First-principles data

Q: What does PBEsol ΔSCF on r2SCAN+rVV10 geometries give for a Cl atom (bonded to Si) of intact adsorbed SiH2Cl2 on amorphous Si₃N₄ with NH₂ and NH surface densities of 4.3 and 4.3 nm⁻², respectively (coverage 0.86 per nm²) (remark: not checked against measurements; one small patch, and a learned potential made the glass; the surface is metastable, as it has a lower form)?
A: The E_B(Cl 2p3/2) − E_B(Cl 2p3/2, Cl bonded to Si in SiH₂Cl₂ gas) is -2.73 eV.

Task: estimate the r2SCAN+rVV10 result for initially clean TiN(100) with 2.8 nm⁻² of N replaced, each by 3 Cl (0.71 nm² cell) (remark: a rebuilt layer, which a real surface needn't reach).
Answer: broken backbonds per supercell 3